Computed values

According to PBEsol+DMFT, Mg₂NiN₂ (magnesium nickel nitride) [C2/m, no. 12] (ε_biax = +1.5% in the (001) plane) has a maximum long-time d-shell magnetic moment in the paramagnetic phase of 0.055 μB, a max. instantaneous d moment of 1.055 μB and a quasiparticle mass renormalization of 1.265. According to PBEsol+DMFT, Na2RuBr6 [Fm-3m] has a maximum long-time d-shell magnetic moment in the paramagnetic phase of 1.728 μB and a max. instantaneous d moment of 2.133 μB.